Computed values

| Compound | Space group | Case | Theory | V/N [Å^3/atom] |
|---|---|---|---|---|
| Fe3MoLi4P4 | Amm2, no. 38 | (100) plane strained biaxially by -1% | SevenNet-l3i5 (machine-learned potential) | 14.0 |